First-principles data

When vacancy-mediated migration of Sb in cubic ruthenium aluminide [Pm-3m, no. 221] (on Al's site, paired with a vacancy of Al) is calculated with r²SCAN (remark: a structure wasn't relaxed in its final electronic state; in the lowest pair an atom of Ru has filled the Al vacancy and left its own site empty), the Bader charge of Sb (in the lowest state) is 0.31 e, the magnetic moment of Sb (in the lowest state) is 0 μB, the relaxation volume (in the lowest state) is 4.8 Å³, the shortest Sb-Ru distance (in the lowest state) is 2.59 Å and the shortest Sb-Al distance (in the lowest state) is 3.00 Å.